Computed values

trigonal NiZnInSn [P3m1] was studied in SevenNet-0 (machine-learned potential), where its G_Hill equals 18.19 GPa, its VRH Young's modulus equals 50.50 GPa, its elastic tensor component C11 equals 95.63 GPa, its elastic tensor component C12 equals 62.56 GPa, its elastic tensor component C13 equals 60.93 GPa and its elastic tensor component C33 equals 124.1 GPa.
Within SevenNet-0 (machine-learned potential), tetragonal CrFeHgZn [P4mm] (remark: not the ground state) is found to have an enthalpy of formation of 0.29 eV/atom.